## CaCd2As2 [P-3m1, trigonal]
DFT (r2SCAN) results
lattice thermal conductivity along a at 300 K by the Boltzmann equation in r2SCAN: 2.54 W/(m K)
lattice thermal conductivity along b at 300 K by the Boltzmann equation in r2SCAN: 2.54 W/(m K)
lattice thermal conductivity along c at 300 K by the Boltzmann equation in r2SCAN: 2.09 W/(m K)
free path beyond which half of the heat is carried at 300 K by the Boltzmann equation in r2SCAN: 39.2 nm
mean lattice thermal conductivity with one isotope of each element at 300 K by the Boltzmann equation in r2SCAN: 2.40 W/(m K)
share of the heat-carrying phonons' scattering that is by four-phonon collisions at 300 K by the Boltzmann equation in r2SCAN: 7.9 %

## Tl2P2S6 [Immm]
r²SCAN+rVV10 results
lattice thermal conductivity along a at 300 K by the Boltzmann equation in r2SCAN: 0.53 W/(m K)
lattice thermal conductivity along b at 300 K by the Boltzmann equation in r2SCAN: 0.37 W/(m K)
lattice thermal conductivity along c at 300 K by the Boltzmann equation in r2SCAN: 0.49 W/(m K)
free path beyond which half of the heat is carried at 300 K by the Boltzmann equation in r2SCAN: 4.9 nm
mean lattice thermal conductivity with one isotope of each element at 300 K by the Boltzmann equation in r2SCAN: 0.47 W/(m K)
share of the heat-carrying phonons' scattering that is by four-phonon collisions at 300 K by the Boltzmann equation in r2SCAN: 33.3 %

## Ba2GaGeN [P21/m, monoclinic]
r²SCAN+rVV10 results
lattice thermal conductivity along a at 300 K by the Boltzmann equation in r2SCAN: 2.30 W/(m K)
lattice thermal conductivity along b at 300 K by the Boltzmann equation in r2SCAN: 3.86 W/(m K)
lattice thermal conductivity along c at 300 K by the Boltzmann equation in r2SCAN: 2.03 W/(m K)
free path beyond which half of the heat is carried at 300 K by the Boltzmann equation in r2SCAN: 33.8 nm
mean lattice thermal conductivity with one isotope of each element at 300 K by the Boltzmann equation in r2SCAN: 2.81 W/(m K)
share of the heat-carrying phonons' scattering that is by four-phonon collisions at 300 K by the Boltzmann equation in r2SCAN: 7.7 %

## Sc3InS6 [R3, rhombohedral]
DFT (r2SCAN) results
lattice thermal conductivity along a at 300 K by the Boltzmann equation in r2SCAN: 2.75 W/(m K)
lattice thermal conductivity along b at 300 K by the Boltzmann equation in r2SCAN: 2.75 W/(m K)
lattice thermal conductivity along c at 300 K by the Boltzmann equation in r2SCAN: 3.14 W/(m K)
free path beyond which half of the heat is carried at 300 K by the Boltzmann equation in r2SCAN: 47.9 nm
mean lattice thermal conductivity with one isotope of each element at 300 K by the Boltzmann equation in r2SCAN: 2.88 W/(m K)
share of the heat-carrying phonons' scattering that is by four-phonon collisions at 300 K by the Boltzmann equation in r2SCAN: 5.9 %

## LiSmMo2O8 [P2/c, monoclinic]
DFT (r2SCAN) results
lattice thermal conductivity along a at 300 K by the Boltzmann equation in r2SCAN: 1.48 W/(m K)
lattice thermal conductivity along b at 300 K by the Boltzmann equation in r2SCAN: 0.90 W/(m K)
lattice thermal conductivity along c at 300 K by the Boltzmann equation in r2SCAN: 1.20 W/(m K)
free path beyond which half of the heat is carried at 300 K by the Boltzmann equation in r2SCAN: 1.8 nm
mean lattice thermal conductivity with one isotope of each element at 300 K by the Boltzmann equation in r2SCAN: 1.19 W/(m K)
share of the heat-carrying phonons' scattering that is by four-phonon collisions at 300 K by the Boltzmann equation in r2SCAN: 17.8 %

## In2SnSe [I-42d, tetragonal]
r²SCAN+rVV10 results
remark: without scattering by electrons
lattice thermal conductivity along a at 300 K by the Boltzmann equation in r2SCAN: 4.05 W/(m K)
lattice thermal conductivity along b at 300 K by the Boltzmann equation in r2SCAN: 4.05 W/(m K)
lattice thermal conductivity along c at 300 K by the Boltzmann equation in r2SCAN: 3.69 W/(m K)
mean lattice thermal conductivity with one isotope of each element at 300 K by the Boltzmann equation in r2SCAN: 3.95 W/(m K)
lattice thermal conductivity in its best direction at 300 K by the Boltzmann equation in r2SCAN: 4.05 W/(m K)

## KSn [I41/acd]
DFT (r2SCAN) results
lattice thermal conductivity along a at 300 K by the Boltzmann equation in r2SCAN: 0.40 W/(m K)
lattice thermal conductivity along b at 300 K by the Boltzmann equation in r2SCAN: 0.40 W/(m K)
lattice thermal conductivity along c at 300 K by the Boltzmann equation in r2SCAN: 0.35 W/(m K)
free path beyond which half of the heat is carried at 300 K by the Boltzmann equation in r2SCAN: 22.5 nm
mean lattice thermal conductivity with one isotope of each element at 300 K by the Boltzmann equation in r2SCAN: 0.38 W/(m K)
share of the heat-carrying phonons' scattering that is by four-phonon collisions at 300 K by the Boltzmann equation in r2SCAN: 10.7 %

## CaZnO2 [R-3m, rhombohedral]
DFT (r2SCAN) results
lattice thermal conductivity along a at 300 K by the Boltzmann equation in r2SCAN: 4.45 W/(m K)
lattice thermal conductivity along b at 300 K by the Boltzmann equation in r2SCAN: 4.45 W/(m K)
lattice thermal conductivity along c at 300 K by the Boltzmann equation in r2SCAN: 3.26 W/(m K)
free path beyond which half of the heat is carried at 300 K by the Boltzmann equation in r2SCAN: 2.9 nm
mean lattice thermal conductivity with one isotope of each element at 300 K by the Boltzmann equation in r2SCAN: 4.08 W/(m K)
share of the heat-carrying phonons' scattering that is by four-phonon collisions at 300 K by the Boltzmann equation in r2SCAN: 22.0 %

## Ge2SiS6 [C2/c]
r²SCAN+rVV10 results
lattice thermal conductivity along a at 300 K by the Boltzmann equation in r2SCAN: 2.14 W/(m K)
lattice thermal conductivity along b at 300 K by the Boltzmann equation in r2SCAN: 1.80 W/(m K)
lattice thermal conductivity along c at 300 K by the Boltzmann equation in r2SCAN: 1.64 W/(m K)
free path beyond which half of the heat is carried at 300 K by the Boltzmann equation in r2SCAN: 17.4 nm
mean lattice thermal conductivity with one isotope of each element at 300 K by the Boltzmann equation in r2SCAN: 1.90 W/(m K)
share of the heat-carrying phonons' scattering that is by four-phonon collisions at 300 K by the Boltzmann equation in r2SCAN: 23.9 %

## Zn2TeS [Cm]
r²SCAN+rVV10 results
lattice thermal conductivity along a at 300 K by the Boltzmann equation in r2SCAN: 10.22 W/(m K)
lattice thermal conductivity along b at 300 K by the Boltzmann equation in r2SCAN: 12.46 W/(m K)
lattice thermal conductivity along c at 300 K by the Boltzmann equation in r2SCAN: 10.62 W/(m K)
free path beyond which half of the heat is carried at 300 K by the Boltzmann equation in r2SCAN: 154.6 nm
mean lattice thermal conductivity with one isotope of each element at 300 K by the Boltzmann equation in r2SCAN: 11.60 W/(m K)
share of the heat-carrying phonons' scattering that is by four-phonon collisions at 300 K by the Boltzmann equation in r2SCAN: 16.3 %

## CdZn4Se5 [I-4m2, tetragonal]
DFT (r2SCAN) results
lattice thermal conductivity along a at 300 K by the Boltzmann equation in r2SCAN: 8.60 W/(m K)
lattice thermal conductivity along b at 300 K by the Boltzmann equation in r2SCAN: 8.60 W/(m K)
lattice thermal conductivity along c at 300 K by the Boltzmann equation in r2SCAN: 5.32 W/(m K)
free path beyond which half of the heat is carried at 300 K by the Boltzmann equation in r2SCAN: 84.2 nm
mean lattice thermal conductivity with one isotope of each element at 300 K by the Boltzmann equation in r2SCAN: 7.76 W/(m K)
share of the heat-carrying phonons' scattering that is by four-phonon collisions at 300 K by the Boltzmann equation in r2SCAN: 18.0 %

## BiSbTe3 [P2/m, monoclinic]
r²SCAN+rVV10 results
lattice thermal conductivity along a at 300 K by the Boltzmann equation in r2SCAN: 1.87 W/(m K)
lattice thermal conductivity along b at 300 K by the Boltzmann equation in r2SCAN: 1.77 W/(m K)
lattice thermal conductivity along c at 300 K by the Boltzmann equation in r2SCAN: 0.59 W/(m K)
free path beyond which half of the heat is carried at 300 K by the Boltzmann equation in r2SCAN: 31.0 nm
mean lattice thermal conductivity with one isotope of each element at 300 K by the Boltzmann equation in r2SCAN: 1.39 W/(m K)
share of the heat-carrying phonons' scattering that is by four-phonon collisions at 300 K by the Boltzmann equation in r2SCAN: 7.0 %
expt.: BiSbTe3 (R-3m): thermal conductivity 0.6 W/(m K) (single crystal, in the basal plane, 298 K, lattice part, p-type), thermal conductivity 1 W/(m K) (lattice part, p-type)

## BiInS4 [P2/m, monoclinic]
r²SCAN+rVV10 results
remark: without scattering by electrons
lattice thermal conductivity along a at 300 K by the Boltzmann equation in r2SCAN: 4.51 W/(m K)
lattice thermal conductivity along b at 300 K by the Boltzmann equation in r2SCAN: 5.38 W/(m K)
lattice thermal conductivity along c at 300 K by the Boltzmann equation in r2SCAN: 0.94 W/(m K)
mean lattice thermal conductivity with one isotope of each element at 300 K by the Boltzmann equation in r2SCAN: 3.61 W/(m K)
lattice thermal conductivity in its best direction at 300 K by the Boltzmann equation in r2SCAN: 5.38 W/(m K)

## Ba3Ga3NbSi2O14 [P321]
DFT (r2SCAN) results
lattice thermal conductivity along a at 300 K by the Boltzmann equation in r2SCAN: 2.34 W/(m K)
lattice thermal conductivity along b at 300 K by the Boltzmann equation in r2SCAN: 2.34 W/(m K)
lattice thermal conductivity along c at 300 K by the Boltzmann equation in r2SCAN: 3.54 W/(m K)
free path beyond which half of the heat is carried at 300 K by the Boltzmann equation in r2SCAN: 36.4 nm
mean lattice thermal conductivity with one isotope of each element at 300 K by the Boltzmann equation in r2SCAN: 2.76 W/(m K)
share of the heat-carrying phonons' scattering that is by four-phonon collisions at 300 K by the Boltzmann equation in r2SCAN: 9.3 %

## Be2Ge2AsP3 [C2, monoclinic]
DFT (r2SCAN) results
lattice thermal conductivity along a at 300 K by the Boltzmann equation in r2SCAN: 53.90 W/(m K)
lattice thermal conductivity along b at 300 K by the Boltzmann equation in r2SCAN: 49.62 W/(m K)
lattice thermal conductivity along c at 300 K by the Boltzmann equation in r2SCAN: 50.86 W/(m K)
free path beyond which half of the heat is carried at 300 K by the Boltzmann equation in r2SCAN: 473.2 nm
mean lattice thermal conductivity with one isotope of each element at 300 K by the Boltzmann equation in r2SCAN: 57.71 W/(m K)
share of the heat-carrying phonons' scattering that is by four-phonon collisions at 300 K by the Boltzmann equation in r2SCAN: 5.2 %

## La3ZnCrS7 [P63]
DFT (r2SCAN) results
remark: without scattering by spins
lattice thermal conductivity along a at 300 K by the Boltzmann equation in r2SCAN: 1.47 W/(m K)
lattice thermal conductivity along b at 300 K by the Boltzmann equation in r2SCAN: 1.47 W/(m K)
lattice thermal conductivity along c at 300 K by the Boltzmann equation in r2SCAN: 3.19 W/(m K)
mean lattice thermal conductivity with one isotope of each element at 300 K by the Boltzmann equation in r2SCAN: 2.07 W/(m K)
lattice thermal conductivity in its best direction at 300 K by the Boltzmann equation in r2SCAN: 3.19 W/(m K)

## Cu2GeTe2S [Imm2, orthorhombic]
r²SCAN+rVV10 results
remark: without scattering by electrons; metallic, and in good metals electrons carry most of the heat; the lattice part leaves out scattering by electrons, so may be too high
lattice thermal conductivity along a at 300 K by the Boltzmann equation in r2SCAN: 3.42 W/(m K)
lattice thermal conductivity along b at 300 K by the Boltzmann equation in r2SCAN: 4.23 W/(m K)
lattice thermal conductivity along c at 300 K by the Boltzmann equation in r2SCAN: 3.83 W/(m K)
mean lattice thermal conductivity with one isotope of each element at 300 K by the Boltzmann equation in r2SCAN: 3.88 W/(m K)
lattice thermal conductivity in its best direction at 300 K by the Boltzmann equation in r2SCAN: 4.23 W/(m K)

## NaMn3I8 [R-3m, rhombohedral]
r²SCAN+rVV10 results
remark: without scattering by electrons or spins; metallic, and in good metals electrons carry most of the heat; the lattice part leaves out scattering by electrons, so may be too high
lattice thermal conductivity along a at 300 K by the Boltzmann equation in r2SCAN: 1.17 W/(m K)
lattice thermal conductivity along b at 300 K by the Boltzmann equation in r2SCAN: 1.17 W/(m K)
lattice thermal conductivity along c at 300 K by the Boltzmann equation in r2SCAN: 0.41 W/(m K)
mean lattice thermal conductivity with one isotope of each element at 300 K by the Boltzmann equation in r2SCAN: 0.92 W/(m K)
lattice thermal conductivity in its best direction at 300 K by the Boltzmann equation in r2SCAN: 1.17 W/(m K)

## Sr3Ir(CN)3 [P63/m, hexagonal]
DFT (r2SCAN) results
lattice thermal conductivity along a at 300 K by the Boltzmann equation in r2SCAN: 1.61 W/(m K)
lattice thermal conductivity along b at 300 K by the Boltzmann equation in r2SCAN: 1.61 W/(m K)
lattice thermal conductivity along c at 300 K by the Boltzmann equation in r2SCAN: 3.20 W/(m K)
free path beyond which half of the heat is carried at 300 K by the Boltzmann equation in r2SCAN: 36.6 nm
mean lattice thermal conductivity with one isotope of each element at 300 K by the Boltzmann equation in r2SCAN: 2.15 W/(m K)
share of the heat-carrying phonons' scattering that is by four-phonon collisions at 300 K by the Boltzmann equation in r2SCAN: 19.1 %

## Mg2SnSiP4 [I-4, tetragonal]
r²SCAN+rVV10 results
lattice thermal conductivity along a at 300 K by the Boltzmann equation in r2SCAN: 16.61 W/(m K)
lattice thermal conductivity along b at 300 K by the Boltzmann equation in r2SCAN: 16.61 W/(m K)
lattice thermal conductivity along c at 300 K by the Boltzmann equation in r2SCAN: 16.03 W/(m K)
free path beyond which half of the heat is carried at 300 K by the Boltzmann equation in r2SCAN: 216.1 nm
mean lattice thermal conductivity with one isotope of each element at 300 K by the Boltzmann equation in r2SCAN: 17.17 W/(m K)
share of the heat-carrying phonons' scattering that is by four-phonon collisions in r2SCAN with dispersion forces at 300 K: 6.13 %

## ZnInAsS [R3m, rhombohedral]
DFT (r2SCAN) results
lattice thermal conductivity along a at 300 K by the Boltzmann equation in r2SCAN: 7.17 W/(m K)
lattice thermal conductivity along b at 300 K by the Boltzmann equation in r2SCAN: 7.17 W/(m K)
lattice thermal conductivity along c at 300 K by the Boltzmann equation in r2SCAN: 7.63 W/(m K)
free path beyond which half of the heat is carried at 300 K by the Boltzmann equation in r2SCAN: 98.1 nm
mean lattice thermal conductivity with one isotope of each element at 300 K by the Boltzmann equation in r2SCAN: 7.36 W/(m K)
share of the heat-carrying phonons' scattering that is by four-phonon collisions at 300 K by the Boltzmann equation in r2SCAN: 17.3 %

## SrTeO4 [Pbcn, orthorhombic]
DFT (r2SCAN) results
lattice thermal conductivity along a at 300 K by the Boltzmann equation in r2SCAN: 3.27 W/(m K)
lattice thermal conductivity along b at 300 K by the Boltzmann equation in r2SCAN: 1.81 W/(m K)
lattice thermal conductivity along c at 300 K by the Boltzmann equation in r2SCAN: 3.91 W/(m K)
free path beyond which half of the heat is carried at 300 K by the Boltzmann equation in r2SCAN: 20.5 nm
mean lattice thermal conductivity with one isotope of each element at 300 K by the Boltzmann equation in r2SCAN: 3.02 W/(m K)
share of the heat-carrying phonons' scattering that is by four-phonon collisions at 300 K by the Boltzmann equation in r2SCAN: 6.2 %

## Nd3ScO6 [R-3, rhombohedral]
DFT (r2SCAN) results
lattice thermal conductivity along a at 300 K by the Boltzmann equation in r2SCAN: 8.69 W/(m K)
lattice thermal conductivity along b at 300 K by the Boltzmann equation in r2SCAN: 8.69 W/(m K)
lattice thermal conductivity along c at 300 K by the Boltzmann equation in r2SCAN: 7.59 W/(m K)
free path beyond which half of the heat is carried at 300 K by the Boltzmann equation in r2SCAN: 107.8 nm
mean lattice thermal conductivity with one isotope of each element at 300 K by the Boltzmann equation in r2SCAN: 8.41 W/(m K)
share of the heat-carrying phonons' scattering that is by four-phonon collisions at 300 K by the Boltzmann equation in r2SCAN: 2.4 %

## Cu2MgSiTeSe3 [Cm, monoclinic]
DFT (r2SCAN) results
lattice thermal conductivity along a at 300 K by the Boltzmann equation in r2SCAN: 4.24 W/(m K)
lattice thermal conductivity along b at 300 K by the Boltzmann equation in r2SCAN: 4.77 W/(m K)
lattice thermal conductivity along c at 300 K by the Boltzmann equation in r2SCAN: 4.11 W/(m K)
free path beyond which half of the heat is carried at 300 K by the Boltzmann equation in r2SCAN: 143.3 nm
mean lattice thermal conductivity with one isotope of each element at 300 K by the Boltzmann equation in r2SCAN: 4.44 W/(m K)
share of the heat-carrying phonons' scattering that is by four-phonon collisions at 300 K by the Boltzmann equation in r2SCAN: 13.6 %

## β-Mg3As2 [P-3m1, trigonal]
DFT (r2SCAN) results
lattice thermal conductivity along a at 300 K by the Boltzmann equation in r2SCAN: 1.87 W/(m K)
lattice thermal conductivity along b at 300 K by the Boltzmann equation in r2SCAN: 1.87 W/(m K)
lattice thermal conductivity along c at 300 K by the Boltzmann equation in r2SCAN: 2.12 W/(m K)
free path beyond which half of the heat is carried at 300 K by the Boltzmann equation in r2SCAN: 8.8 nm
mean lattice thermal conductivity with one isotope of each element at 300 K by the Boltzmann equation in r2SCAN: 1.97 W/(m K)
share of the heat-carrying phonons' scattering that is by four-phonon collisions at 300 K by the Boltzmann equation in r2SCAN: 15.3 %

## Al2Sn4O11 [P-1, triclinic]
r²SCAN+rVV10 results
lattice thermal conductivity along a at 300 K by the Boltzmann equation in r2SCAN: 16.22 W/(m K)
lattice thermal conductivity along b at 300 K by the Boltzmann equation in r2SCAN: 14.74 W/(m K)
lattice thermal conductivity along c at 300 K by the Boltzmann equation in r2SCAN: 11.78 W/(m K)
free path beyond which half of the heat is carried at 300 K by the Boltzmann equation in r2SCAN: 61.3 nm
mean lattice thermal conductivity with one isotope of each element at 300 K by the Boltzmann equation in r2SCAN: 14.45 W/(m K)
share of the heat-carrying phonons' scattering that is by four-phonon collisions at 300 K by the Boltzmann equation in r2SCAN: 4.0 %

## Ca2Mn3O8 [C2/m]
DFT (r2SCAN) results
remark: without scattering by spins
lattice thermal conductivity along a at 300 K by the Boltzmann equation in r2SCAN: 12.29 W/(m K)
lattice thermal conductivity along b at 300 K by the Boltzmann equation in r2SCAN: 16.76 W/(m K)
lattice thermal conductivity along c at 300 K by the Boltzmann equation in r2SCAN: 19.34 W/(m K)
mean lattice thermal conductivity with one isotope of each element at 300 K by the Boltzmann equation in r2SCAN: 16.15 W/(m K)
lattice thermal conductivity in its best direction at 300 K by the Boltzmann equation in r2SCAN: 19.45 W/(m K)

## Zn2AlO2N [Cmc21, orthorhombic]
DFT (r2SCAN) results
lattice thermal conductivity along a at 300 K by the Boltzmann equation in r2SCAN: 23.57 W/(m K)
lattice thermal conductivity along b at 300 K by the Boltzmann equation in r2SCAN: 26.55 W/(m K)
lattice thermal conductivity along c at 300 K by the Boltzmann equation in r2SCAN: 26.25 W/(m K)
free path beyond which half of the heat is carried at 300 K by the Boltzmann equation in r2SCAN: 234.9 nm
mean lattice thermal conductivity with one isotope of each element at 300 K by the Boltzmann equation in r2SCAN: 26.78 W/(m K)
share of the heat-carrying phonons' scattering that is by four-phonon collisions at 300 K by the Boltzmann equation in r2SCAN: 6.6 %

## stannite Cu2HgSiTe4 [I-42m]
r²SCAN+rVV10 results
lattice thermal conductivity along a at 300 K by the Boltzmann equation in r2SCAN: 2.81 W/(m K)
lattice thermal conductivity along b at 300 K by the Boltzmann equation in r2SCAN: 2.81 W/(m K)
lattice thermal conductivity along c at 300 K by the Boltzmann equation in r2SCAN: 2.21 W/(m K)
free path beyond which half of the heat is carried at 300 K by the Boltzmann equation in r2SCAN: 83.2 nm
mean lattice thermal conductivity with one isotope of each element at 300 K by the Boltzmann equation in r2SCAN: 2.64 W/(m K)
share of the heat-carrying phonons' scattering that is by four-phonon collisions at 300 K by the Boltzmann equation in r2SCAN: 22.4 %

## α-CuGaO2
DFT (r2SCAN) results
lattice thermal conductivity along a at 300 K by the Boltzmann equation in r2SCAN: 23.24 W/(m K)
lattice thermal conductivity along b at 300 K by the Boltzmann equation in r2SCAN: 23.24 W/(m K)
lattice thermal conductivity along c at 300 K by the Boltzmann equation in r2SCAN: 42.98 W/(m K)
free path beyond which half of the heat is carried at 300 K by the Boltzmann equation in r2SCAN: 125.7 nm
mean lattice thermal conductivity with one isotope of each element at 300 K by the Boltzmann equation in r2SCAN: 30.37 W/(m K)
share of the heat-carrying phonons' scattering that is by four-phonon collisions at 300 K by the Boltzmann equation in r2SCAN: 14.6 %

## Zn2TeSe [I-42d, tetragonal]
DFT (r2SCAN) results
lattice thermal conductivity along a at 300 K by the Boltzmann equation in r2SCAN: 11.14 W/(m K)
lattice thermal conductivity along b at 300 K by the Boltzmann equation in r2SCAN: 11.14 W/(m K)
lattice thermal conductivity along c at 300 K by the Boltzmann equation in r2SCAN: 11.01 W/(m K)
free path beyond which half of the heat is carried at 300 K by the Boltzmann equation in r2SCAN: 110.8 nm
mean lattice thermal conductivity with one isotope of each element at 300 K by the Boltzmann equation in r2SCAN: 11.55 W/(m K)
share of the heat-carrying phonons' scattering that is by four-phonon collisions at 300 K by the Boltzmann equation in r2SCAN: 14.6 %

## Sc2IrO6 [P42/mnm]
DFT (r2SCAN) results
remark: without scattering by spins
lattice thermal conductivity along a at 300 K by the Boltzmann equation in r2SCAN: 13.27 W/(m K)
lattice thermal conductivity along b at 300 K by the Boltzmann equation in r2SCAN: 13.27 W/(m K)
lattice thermal conductivity along c at 300 K by the Boltzmann equation in r2SCAN: 14.12 W/(m K)
mean lattice thermal conductivity with one isotope of each element at 300 K by the Boltzmann equation in r2SCAN: 13.57 W/(m K)
lattice thermal conductivity in its best direction at 300 K by the Boltzmann equation in r2SCAN: 14.12 W/(m K)